Simulation summary

formula & symmetry & method & computed band gap [eV] \\
\hline
AlSiCN & P3m1 & GW (G0W0@r2SCAN) & 4.92 \\